Calculated properties

compound, system, functional, remark, IR intensity per cell with the field normal to the surface [km/mol]
α-cristobalite SiO2(101) with 4.9 single silanols per nm², "band of the O-H stretch of OH bonded to two Hf (one mode per cell) at the reacting site after the step Hf-O-H* + HfCl4 → Hf-O-HfCl3* + HCl (earlier: HfCl4 binds at O-H and loses Cl as HCl, then H2O replaces the grafted group's Cl with OH, releasing HCl (three times)), 1.6 nm² cell", r²SCAN+rVV10, not checked against measurements; the product may have lower forms, 2.3
(2×1) Si(001) with H termination everywhere else, "band of the Si-B stretch of BH2 bonded to Ge and Si (mixed with the skeletal bend at Ge bonded to B and two Si; motion of the slab's own bonds; one mode per cell) at the reacting site after the step BH3(g) → BH2* + H* (at the two atoms of one dimer (bare Si and bare Ge)), in-plane cell area of 2.4 nm²", rev-vdW-DF2, not checked against measurements; the product may have lower forms, 0.7
β-Si3N4(0001) with 6.0 NH2 and 6.0 NH per nm², "band of the bend of NH bonded to two Si (the higher in wavenumber of 2 such; 2 modes per cell) at the reacting site before the step N-H* + MoF6 → N-MoF5* + HF, 1.5 nm² cell", GGA-PBEsol, not checked against measurements, 18